Relaxed structures from a DFT study of interstitial O near the interface of amorphous HfO2 on amorphous InGa3Zn2O8

They can include metastable forms and reference structures, such as a clean host or a free molecule. Learned potentials proposed many of the starting structures, and made any amorphous part.

A periodic cell (Ga30Hf40In10O161Zn20), relaxed in HSE06:
261
Lattice="11 0 0 0 11 0 0 0 25.96" pbc="T T T"
O 6.306 8.371 0.004
Ga 0.887 4.829 0.151
O 1.325 1.288 0.395
Ga 1.799 9.339 0.554
O 4.29 10.993 0.648
O 4.508 5.752 0.732
O 0.59 7.975 0.77
O 10.268 5.807 0.932
O 3.457 8.466 0.907
Zn 4.743 1.892 0.991
In 9.619 2.439 1.049
O 7.674 9.933 1.352
Zn 7.237 0.819 1.742
O 1.826 5.443 1.667
O 7.182 5.856 1.71
Zn 7.08 7.954 1.788
In 9.753 9.831 1.83
O 0.973 10.339 1.949
O 6.203 2.616 2.147
Zn 5.698 4.582 2.085
Ga 4.471 9.774 2.084
Ga 0.498 6.726 2.239
Ga 1.477 1.248 2.318
O 3.197 2.033 2.276
O 9.061 7.767 2.347
O 0.522 2.889 2.369
In 3.46 6.759 2.43
O 9.302 0.868 2.48
Ga 8.896 5.602 2.529
O 8.883 3.715 2.552
Zn 2.643 3.848 2.685
O 5.192 8.078 2.875
O 5.748 0.031 3.016
O 1.699 7.812 3.128
O 4.228 4.924 3.376
O 3.278 10.19 3.427
O 10.6 5.731 3.527
Zn 7.533 2.865 3.623
Ga 1.469 9.6 3.733
Zn 4.092 0.991 3.769
Ga 0.142 3.997 3.838
O 10.278 9.64 3.988
O 1.158 0.712 4.141
O 8.194 6.04 4.297
In 10.061 0.781 4.512
O 1.882 4.216 4.527
In 9.048 7.946 4.492
Ga 6.745 10.614 4.484
Ga 5.426 7.852 4.713
O 7.088 8.852 4.68
O 3.442 6.879 4.894
O 8.007 0.938 4.956
O 10.237 2.935 5.035
O 6.596 3.56 5.101
Ga 3.422 5.038 5.152
O 3.681 1.922 5.337
Ga 7.219 5.186 5.552
O 1.592 9.263 5.583
O 5.891 6.421 5.719
O 5.859 0.204 5.981
In 1.895 1.222 6.065
Ga 2.749 8.004 6.143
Zn 5.054 2.916 6.189
O 4.562 8.674 6.333
O 9.724 7.89 6.45
O 10.795 0.314 6.572
Zn 0.006 9.309 6.703
Ga 7.425 1.082 6.771
Ga 10.44 3.395 6.798
O 4.04 4.528 6.832
Ga 4.729 10.353 7.121
O 1.037 2.632 7.328
O 10.541 5.138 7.289
O 7.946 5.178 7.27
Zn 5.658 7.218 7.417
O 3.013 10.961 7.399
O 6.312 2.311 7.575
O 9.082 2.325 7.574
Ga 9.121 6.604 7.617
O 2.038 7.423 7.726
O 8.296 10.756 7.794
Ga 9.899 0.65 8.201
O 7.401 7.639 8.227
Zn 0.918 5.889 8.289
O 5.773 10.382 8.61
In 7.684 3.602 8.678
O 0.408 9.794 8.671
Ga 4.199 4.668 8.771
O 4.541 6.654 8.89
Ga 7.443 9.403 8.857
Ga 2.196 10.32 8.926
Zn 1.774 2.657 9.029
Zn 5.47 1.533 9.187
O 3.768 2.872 9.151
O 10.195 6.889 9.209
O 6.008 4.636 9.548
Ga 2.849 7.382 9.457
O 2.371 5.457 9.599
O 3.457 9.166 9.604
O 1.954 0.776 9.974
O 9.901 0.99 10.031
Ga 10.721 8.685 10.019
O 7.175 2.055 10.094
O 8.946 9.314 10.126
In 6.32 6.635 10.193
O 8.862 4.158 10.44
O 6.427 8.825 10.481
O 1.335 7.825 10.602
Ga 9.552 5.863 10.678
Ga 4.871 9.88 10.683
O 4.826 0.7 10.772
O 1.122 3.147 10.764
Ga 8.308 0.938 11.013
Zn 0.482 0.455 11.136
In 3.318 1.996 11.205
O 8.143 6.852 11.168
Ga 1.844 4.805 11.409
Zn 7.254 3.478 11.57
O 3.535 4.018 11.69
O 10.977 5.328 11.683
Ga 7.953 8.806 11.678
O 0.097 9.608 11.845
O 5.095 6.672 11.873
In 10.292 3.146 12.036
O 7.694 10.687 12.204
O 4.542 9.377 12.398
O 8.378 2.101 12.497
Ga 4.725 5.057 12.528
Ga 1.144 8.043 12.49
O 0.008 1.299 12.825
O 2.113 6.327 12.813
O 2.833 0.96 12.928
O 6.215 4.102 12.973
Zn 5.706 8.055 13.2
O 1.284 3.73 13.336
O 10.6 7.42 13.397
O 7.611 8.243 13.365
Zn 10.4 10.419 13.466
Zn 3.47 10.232 13.631
O 9.711 4.212 13.794
Hf 0.256 5.534 13.859
O 2.119 8.626 14.049
Hf 7.427 0.802 14.089
Hf 1.588 1.955 14.107
O 4.298 5.249 14.369
Zn 8.929 7.474 14.537
O 5.747 2.021 14.72
Hf 3.185 6.935 14.706
O 8.938 10.687 14.725
Hf 5.725 4.013 15.045
O 4.926 7.946 14.975
O 0.539 10.79 15.057
O 8.493 2.139 15.324
O 6.14 10.618 15.277
O 1.66 5.694 15.35
O 3.056 2.462 15.501
O 3.309 10.594 15.526
O 7.316 5.062 15.57
O 10.074 5.962 15.596
O 0.439 2.182 15.767
Hf 9.123 4.105 15.784
Hf 9.957 0.856 16.101
Hf 4.622 0.985 16.124
Hf 1.582 9.46 16.149
O 7.961 7.904 16.164
Hf 6.17 8.864 16.443
O 2.704 7.68 16.596
O 10.997 8.119 16.709
O 5.419 3.943 17.031
O 10.956 4.124 17.032
Hf 0.678 6.209 17.063
Hf 1.84 2.998 17.154
O 10.103 10.391 17.498
O 5.961 1.198 17.627
O 5.48 7.188 17.551
O 8.437 4.285 17.69
Hf 6.843 5.63 17.802
Hf 9.139 8.499 17.754
O 9.528 1.84 17.872
O 3.508 1.878 17.887
O 4.944 9.712 17.928
O 7.49 9.691 17.925
O 2.172 10.088 17.885
O 2.173 4.851 17.995
Hf 3.674 8.095 18.437
O 1.054 1.784 18.553
O 8.234 6.851 18.684
Hf 5.294 2.835 18.802
Hf 10.046 3.659 18.872
O 10.746 5.785 18.886
O 1.655 7.539 19
Hf 10.071 0.426 19.244
Hf 6.421 10.934 19.245
Hf 2.686 0.497 19.307
O 6.073 4.774 19.413
O 10.129 8.451 19.562
O 3.832 6.465 19.673
O 6.925 2.097 19.81
Hf 1.778 5.65 19.908
O 4.642 0.928 19.986
O 3.271 9.426 20.094
O 8.379 10.81 20.14
O 8.841 4.523 20.231
O 0.781 10.795 20.151
O 0.724 3.924 20.27
O 9.855 2.097 20.442
O 4.206 3.443 20.423
Hf 9.462 6.493 20.431
Hf 0.952 8.79 20.538
O 6.171 9.752 20.966
O 2.381 1.631 21.077
Hf 4.738 5.323 21.166
Hf 7.617 3.268 21.293
O 0.406 6.794 21.265
O 8.093 7.696 21.335
Hf 0.569 2.306 21.459
O 2.651 5.59 21.736
Hf 8.171 9.638 21.843
Hf 4.39 9.045 21.855
Hf 4.213 1.999 21.979
O 6.631 4.903 21.975
O 5.317 7.177 22.012
O 10.306 9.513 21.966
O 2.288 8.432 22.149
O 9.127 5.665 22.436
O 6.22 2.141 22.501
O 4.208 10.953 22.505
O 4.243 3.972 22.879
Hf 7.252 6.671 22.926
O 8.65 2.839 22.98
O 0.502 0.915 23.091
O 0.416 3.485 23.07
Hf 1.628 6.766 23.066
O 7.282 8.687 23.52
O 8.716 10.765 23.544
Hf 10.725 10.185 23.811
Hf 9.627 4.401 23.908
O 0.281 8.185 23.947
O 3.148 1.704 23.95
O 4.324 8.928 24.002
Hf 7.069 2.182 24.407
O 3.119 6.376 24.387
Hf 1.235 2.202 24.532
O 0.313 5.768 24.501
O 5.811 5.957 24.471
Hf 3.903 10.857 24.534
O 6.054 0.291 24.646
Hf 4.14 4.494 24.749
O 8.521 6.432 24.697
O 1.93 10.17 24.898
O 8.081 3.838 25.184
Hf 7.5 9.964 25.165
Hf 4.649 7.46 25.347
O 5.4 3.002 25.395
O 2.331 3.838 25.381
Hf 10.183 7.344 25.392
O 10.731 3.432 25.552
O 9.58 9.354 25.553
O 0.025 0.886 25.835
Zn 7.206 5.438 25.809
O 8.116 1.22 25.909

A periodic cell (Ga30Hf40In10O161Zn20), relaxed in HSE06:
261
Lattice="11 0 0 0 11 0 0 0 25.96" pbc="T T T"
O 6.223 8.46 0.01
Ga 0.858 4.862 0.122
O 7.94 1.84 0.371
O 0.646 1.41 0.483
Ga 1.776 9.409 0.565
O 4.338 0.019 0.683
O 4.483 5.783 0.737
O 10.275 5.89 0.921
O 0.364 8.218 0.89
O 3.401 8.489 0.896
Zn 4.803 1.925 0.995
O 7.804 10 1.202
In 9.866 2.552 1.266
O 1.803 5.545 1.617
O 7.17 5.867 1.681
Zn 7.058 7.989 1.734
In 9.824 9.788 1.83
Zn 7.316 0.747 1.901
O 1.079 10.41 1.988
Zn 5.65 4.635 2.052
Ga 4.49 9.789 2.091
Ga 1.446 1.313 2.203
O 3.17 2.065 2.213
O 6.097 2.709 2.25
Ga 0.5 6.798 2.237
In 3.449 6.795 2.431
O 8.942 7.789 2.385
O 9.376 0.869 2.495
O 0.621 3.074 2.491
O 8.914 3.812 2.632
Ga 8.864 5.697 2.563
Zn 2.61 3.884 2.732
O 5.212 8.102 2.853
O 5.825 0.041 3.029
O 1.725 7.873 3.113
O 4.199 4.976 3.386
O 3.372 10.206 3.494
Zn 7.479 2.998 3.595
O 10.586 5.863 3.553
Zn 4.096 1.063 3.711
Ga 1.542 9.67 3.741
Ga 0.149 4.148 3.958
O 10.283 9.639 3.979
O 1.174 0.765 4.117
O 8.173 6.071 4.34
In 10.086 0.795 4.528
In 9.027 7.981 4.524
O 1.887 4.362 4.6
Ga 6.738 10.63 4.558
Ga 5.402 7.866 4.716
O 7.057 8.865 4.743
O 3.477 6.964 4.892
O 8.04 0.914 4.998
O 10.258 2.983 5.065
O 6.632 3.567 5.168
Ga 3.466 5.116 5.181
O 3.684 1.99 5.29
Ga 7.213 5.212 5.599
O 1.607 9.31 5.589
O 5.862 6.427 5.734
O 5.847 0.272 6.018
In 1.912 1.27 6.038
Zn 5.057 2.928 6.2
Ga 2.765 8.06 6.162
O 4.572 8.713 6.373
O 9.731 7.914 6.471
O 10.802 0.333 6.581
Zn 0.012 9.332 6.697
Ga 7.45 1.134 6.792
Ga 10.442 3.406 6.832
O 4.056 4.554 6.851
Ga 4.733 10.393 7.148
O 1.047 2.645 7.337
O 7.946 5.209 7.312
O 10.541 5.155 7.304
O 3.016 0.014 7.399
Zn 5.661 7.257 7.426
O 6.313 2.341 7.602
O 9.081 2.336 7.596
Ga 9.126 6.631 7.64
O 2.046 7.437 7.725
O 8.292 10.78 7.815
Ga 9.906 0.651 8.212
O 7.407 7.665 8.229
Zn 0.934 5.897 8.284
O 5.771 10.405 8.644
In 7.683 3.622 8.7
O 0.409 9.806 8.675
Ga 4.203 4.682 8.783
O 4.549 6.672 8.9
Ga 7.448 9.423 8.866
Ga 2.194 10.344 8.911
Zn 1.785 2.661 9.035
Zn 5.472 1.56 9.209
O 3.773 2.884 9.162
O 10.204 6.901 9.227
Ga 2.858 7.398 9.459
O 6.004 4.644 9.577
O 2.381 5.465 9.603
O 3.456 9.188 9.583
O 1.955 0.783 9.981
O 9.909 0.996 10.04
Ga 10.727 8.688 10.022
O 7.182 2.067 10.109
O 8.951 9.323 10.131
In 6.319 6.643 10.2
O 8.871 4.161 10.456
O 6.427 8.826 10.484
O 1.349 7.826 10.607
Ga 9.559 5.867 10.69
Ga 4.874 9.898 10.666
O 4.837 0.718 10.796
O 1.126 3.153 10.768
Ga 8.312 0.941 11.016
Zn 0.487 0.441 11.138
In 3.315 1.998 11.215
O 8.146 6.855 11.169
Ga 1.849 4.808 11.41
Zn 7.262 3.478 11.587
O 3.535 4.013 11.707
O 10.979 5.325 11.696
Ga 7.954 8.808 11.675
O 0.094 9.59 11.847
O 5.086 6.662 11.877
In 10.293 3.142 12.037
O 7.688 10.687 12.198
O 4.524 9.369 12.373
O 8.377 2.095 12.507
Ga 4.736 5.046 12.536
Ga 1.14 8.023 12.493
O 10.992 1.283 12.818
O 2.111 6.307 12.821
O 2.813 0.934 12.917
O 6.235 4.113 12.992
Zn 5.695 8.059 13.177
O 1.274 3.709 13.343
O 10.598 7.397 13.407
O 7.6 8.243 13.358
Zn 10.389 10.402 13.458
Zn 3.45 10.206 13.614
O 9.706 4.193 13.81
Hf 0.254 5.509 13.875
O 2.113 8.6 14.048
Hf 7.418 0.787 14.08
Hf 1.569 1.927 14.097
O 4.302 5.223 14.38
Zn 8.927 7.455 14.51
O 5.735 2.009 14.707
Hf 3.184 6.907 14.702
O 8.928 10.663 14.712
O 4.926 7.917 14.954
O 0.538 10.771 15.045
Hf 5.736 3.995 15.055
O 8.479 2.114 15.326
O 6.125 10.595 15.252
O 1.667 5.664 15.363
O 3.042 2.424 15.484
O 3.295 10.559 15.513
O 7.329 5.026 15.615
O 10.083 5.923 15.618
O 0.413 2.169 15.751
Hf 9.143 4.064 15.811
Hf 9.949 0.825 16.086
Hf 4.603 0.955 16.094
O 7.963 7.869 16.13
Hf 1.574 9.433 16.142
Hf 6.17 8.828 16.407
O 2.721 7.661 16.588
O 0.006 8.081 16.696
O 5.404 3.936 17.044
O 10.967 4.09 17.048
Hf 1.837 2.962 17.136
Hf 0.689 6.177 17.078
O 5.502 7.153 17.547
O 10.11 10.353 17.47
O 5.944 1.185 17.587
O 8.457 4.238 17.727
Hf 9.136 8.462 17.716
Hf 6.858 5.575 17.81
O 3.497 1.84 17.865
O 9.539 1.81 17.856
O 4.94 9.683 17.887
O 7.486 9.659 17.871
O 2.148 10.063 17.884
O 2.183 4.793 18
Hf 3.698 8.044 18.424
O 1.056 1.75 18.54
O 8.256 6.807 18.656
Hf 5.265 2.799 18.794
Hf 10.082 3.615 18.897
O 10.772 5.721 18.909
O 1.671 7.468 18.966
Hf 10.084 0.393 19.218
Hf 6.401 10.908 19.171
Hf 2.674 0.467 19.295
O 6.135 4.683 19.448
O 10.139 8.386 19.512
O 3.848 6.398 19.641
O 6.906 2.048 19.774
Hf 1.789 5.582 19.91
O 4.62 0.912 19.962
O 3.275 9.387 20.07
O 8.366 10.764 20.055
O 0.778 10.753 20.156
O 0.746 3.86 20.331
O 8.897 4.501 20.284
O 9.899 2.039 20.415
O 4.177 3.425 20.42
Hf 9.474 6.479 20.436
Hf 0.969 8.737 20.482
O 6.124 9.716 20.864
O 2.361 1.557 21.117
Hf 7.549 3.292 21.213
Hf 4.725 5.312 21.18
O 0.422 6.758 21.253
O 8.017 7.616 21.277
Hf 0.562 2.236 21.522
O 2.664 5.583 21.734
Hf 8.076 9.561 21.701
Hf 4.371 9.045 21.861
O 10.294 9.36 21.867
Hf 4.182 2 21.987
O 6.615 4.92 21.984
O 5.248 7.17 22.004
O 2.287 8.428 22.113
O 6.195 2.18 22.477
O 9.139 5.747 22.514
O 4.265 10.966 22.527
O 8.693 2.797 22.81
O 4.22 3.963 22.892
Hf 7.211 6.673 22.954
O 0.503 3.405 23.132
Hf 1.637 6.766 23.055
O 0.413 0.897 23.23
O 8.664 10.652 23.321
O 7.071 8.72 23.382
Hf 10.635 10.101 23.652
Hf 9.69 4.301 23.771
O 3.159 1.706 24.001
O 0.42 8.217 24
O 4.216 8.938 24.017
Hf 7.076 2.241 24.32
O 3.078 6.357 24.41
O 0.281 5.781 24.46
O 5.763 5.985 24.473
Hf 3.958 10.881 24.569
O 6.094 0.348 24.685
Hf 1.265 2.113 24.693
O 7.978 4.041 24.831
Hf 4.119 4.487 24.765
O 8.391 6.791 24.761
Hf 7.509 9.925 25.032
O 1.944 10.409 25.018
O 8.535 1.035 25.272
Hf 4.605 7.473 25.349
O 5.396 3.036 25.397
O 2.304 3.805 25.442
Hf 10.181 7.362 25.354
O 9.583 9.393 25.363
O 10.63 3.502 25.531
Zn 7.241 5.517 25.778

A periodic cell (Ga30Hf40In10O161Zn20, charge -1, net moment 1 μB), relaxed in HSE06:
261
Lattice="11 0 0 0 11 0 0 0 25.96" pbc="T T T"
O 6.296 8.367 0.006
Ga 0.88 4.827 0.143
O 1.754 1.348 0.413
Ga 1.79 9.353 0.546
O 4.499 5.751 0.73
O 4.362 10.985 0.651
O 0.583 7.98 0.761
O 10.263 5.813 0.929
O 3.451 8.471 0.907
Zn 4.718 1.907 1.003
In 9.647 2.329 0.991
O 7.646 9.923 1.376
O 1.821 5.448 1.665
O 7.189 5.841 1.701
Zn 7.195 0.811 1.76
Zn 7.086 7.94 1.776
In 9.743 9.819 1.807
O 0.956 10.354 1.922
O 6.204 2.633 2.147
Zn 5.679 4.586 2.066
Ga 4.485 9.774 2.082
Ga 0.492 6.733 2.23
Ga 1.556 1.254 2.255
O 9.067 7.76 2.343
O 3.285 2.069 2.384
O 0.561 2.868 2.355
In 3.451 6.771 2.414
O 9.295 0.843 2.468
O 8.931 3.678 2.511
Ga 8.913 5.566 2.493
Zn 2.643 3.862 2.688
O 5.193 8.073 2.874
O 5.76 0.023 3.056
O 1.691 7.816 3.13
O 4.231 4.951 3.383
O 3.277 10.189 3.412
O 10.606 5.718 3.516
Zn 7.546 2.905 3.579
Ga 1.46 9.614 3.714
Zn 4.123 0.974 3.813
Ga 0.146 3.977 3.806
O 10.291 9.626 3.985
O 1.178 0.706 4.116
O 8.204 6.006 4.279
In 10.084 0.778 4.475
O 1.88 4.221 4.537
In 9.06 7.918 4.473
Ga 6.779 10.586 4.498
Ga 5.425 7.835 4.708
O 7.099 8.82 4.691
O 3.447 6.891 4.905
O 8.045 0.897 4.973
O 10.247 2.925 5.022
O 6.626 3.533 5.104
Ga 3.419 5.048 5.15
O 3.704 1.869 5.402
Ga 7.229 5.172 5.542
O 1.601 9.279 5.579
O 5.899 6.405 5.717
O 5.893 0.18 5.999
In 1.892 1.181 6.057
Ga 2.755 8.021 6.145
Zn 5.068 2.916 6.189
O 4.575 8.67 6.342
O 9.732 7.871 6.439
O 10.8 0.302 6.568
Zn 0.001 9.304 6.68
Ga 7.45 1.079 6.769
Ga 10.457 3.381 6.782
O 4.049 4.527 6.828
Ga 4.742 10.352 7.127
O 1.045 2.609 7.321
O 10.548 5.12 7.293
O 7.951 5.172 7.267
Zn 5.668 7.212 7.411
O 3.018 10.934 7.41
O 6.327 2.302 7.577
O 9.095 2.316 7.57
Ga 9.128 6.592 7.611
O 2.046 7.425 7.729
O 8.302 10.749 7.814
Ga 9.912 0.639 8.2
O 7.407 7.633 8.23
Zn 0.927 5.886 8.28
O 5.77 10.369 8.632
In 7.697 3.592 8.672
O 0.408 9.782 8.67
Ga 4.208 4.662 8.764
O 4.55 6.647 8.889
Ga 7.45 9.396 8.865
Ga 2.198 10.302 8.93
Zn 1.784 2.645 9.019
Zn 5.474 1.534 9.188
O 3.776 2.869 9.153
O 10.199 6.879 9.205
O 6.018 4.628 9.546
Ga 2.856 7.372 9.461
O 2.376 5.452 9.599
O 3.456 9.154 9.626
O 1.958 0.765 9.97
O 9.906 0.98 10.031
Ga 10.725 8.674 10.018
O 7.184 2.047 10.093
O 8.954 9.298 10.136
In 6.324 6.627 10.194
O 8.87 4.148 10.438
O 6.438 8.815 10.489
O 1.333 7.812 10.606
Ga 9.558 5.855 10.674
Ga 4.884 9.882 10.678
O 4.829 0.704 10.776
O 1.129 3.138 10.755
Ga 8.315 0.932 11.018
Zn 0.488 0.444 11.133
In 3.312 1.991 11.209
O 8.148 6.837 11.17
Ga 1.845 4.793 11.409
Zn 7.251 3.47 11.562
O 3.537 4.013 11.693
O 10.982 5.319 11.681
Ga 7.962 8.793 11.687
O 5.093 6.669 11.872
O 0.103 9.601 11.854
In 10.291 3.144 12.039
O 7.706 10.677 12.208
O 4.564 9.387 12.4
O 8.371 2.098 12.499
Ga 4.723 5.056 12.534
Ga 1.142 8.033 12.495
O 10.992 1.291 12.81
O 2.118 6.317 12.819
O 2.811 0.943 12.919
O 6.218 4.103 12.963
Zn 5.709 8.052 13.205
O 1.278 3.713 13.327
O 10.6 7.406 13.397
O 7.617 8.226 13.371
Zn 10.402 10.422 13.471
Zn 3.475 10.227 13.628
O 9.709 4.21 13.796
Hf 0.259 5.523 13.864
O 2.119 8.619 14.049
Hf 7.422 0.794 14.097
Hf 1.565 1.932 14.112
O 4.308 5.245 14.377
Zn 8.923 7.444 14.554
O 5.735 2.019 14.717
Hf 3.184 6.928 14.717
O 8.947 10.69 14.73
Hf 5.752 4.014 15.044
O 4.922 7.942 14.975
O 0.562 10.834 15.056
O 8.471 2.135 15.331
O 6.144 10.614 15.275
O 1.661 5.681 15.358
O 3.021 2.435 15.498
O 3.318 10.581 15.52
O 7.34 5.058 15.56
O 10.079 5.956 15.598
O 0.378 2.241 15.738
Hf 9.146 4.089 15.801
Hf 9.951 0.868 16.11
Hf 4.617 0.984 16.13
Hf 1.58 9.466 16.148
O 7.954 7.897 16.175
Hf 6.163 8.863 16.457
O 2.689 7.678 16.598
O 10.992 8.128 16.7
O 5.422 3.947 17.02
Hf 1.829 3.015 17.149
O 10.961 4.143 17.056
Hf 0.684 6.222 17.078
O 10.105 10.399 17.497
O 5.959 1.202 17.62
O 5.473 7.192 17.553
O 8.441 4.296 17.691
Hf 6.846 5.638 17.803
Hf 9.134 8.506 17.763
O 3.51 1.897 17.88
O 9.517 1.851 17.876
O 4.937 9.72 17.919
O 7.487 9.696 17.926
O 2.184 10.088 17.871
O 2.174 4.868 18
O 1.051 1.775 18.503
Hf 3.654 8.111 18.453
O 8.225 6.859 18.691
Hf 5.29 2.843 18.804
Hf 10.051 3.667 18.894
O 10.737 5.802 18.892
O 1.639 7.559 19.013
Hf 10.066 0.434 19.252
Hf 2.69 0.505 19.3
Hf 6.419 10.945 19.259
O 6.074 4.781 19.405
O 10.112 8.461 19.567
O 3.82 6.479 19.678
O 6.923 2.104 19.803
Hf 1.765 5.667 19.922
O 4.642 0.936 19.973
O 3.275 9.444 20.091
O 0.786 10.799 20.124
O 8.373 10.823 20.143
O 8.834 4.526 20.235
O 0.727 3.929 20.263
O 9.877 2.1 20.442
O 4.209 3.459 20.421
Hf 9.448 6.497 20.446
Hf 0.915 8.813 20.576
O 2.382 1.659 21.031
O 6.165 9.76 20.962
Hf 4.722 5.336 21.18
Hf 7.589 3.283 21.297
O 0.385 6.803 21.278
O 8.09 7.704 21.344
Hf 0.573 2.308 21.496
O 2.633 5.61 21.747
Hf 4.387 9.06 21.859
Hf 8.192 9.652 21.861
Hf 4.184 2.01 21.992
O 6.616 4.92 21.972
O 5.308 7.188 22.017
O 10.292 9.55 21.967
O 2.28 8.443 22.146
O 9.112 5.661 22.441
O 6.193 2.158 22.487
O 4.191 10.96 22.496
O 4.233 3.997 22.873
Hf 7.245 6.681 22.938
O 0.576 0.879 23.03
O 8.624 2.832 22.964
O 0.369 3.461 23.093
Hf 1.607 6.791 23.082
O 7.283 8.693 23.524
O 8.688 10.787 23.56
O 3.148 1.717 23.907
Hf 9.625 4.382 23.904
Hf 10.715 10.259 23.887
O 0.255 8.217 23.952
O 4.325 8.946 24.002
Hf 7.04 2.174 24.397
O 3.101 6.393 24.392
O 0.296 5.774 24.492
O 5.797 5.964 24.469
Hf 3.884 10.888 24.536
O 6.028 0.292 24.598
Hf 1.194 2.113 24.619
Hf 4.107 4.493 24.749
O 8.504 6.427 24.701
O 1.935 10.145 24.878
O 8.066 3.821 25.168
Hf 7.47 9.976 25.176
Hf 4.638 7.473 25.334
O 5.375 3.002 25.392
O 2.306 3.857 25.353
Hf 10.165 7.348 25.383
O 10.784 0.823 25.523
O 10.723 3.435 25.575
O 9.519 9.317 25.577
Zn 7.191 5.417 25.796
O 8.022 1.201 25.93
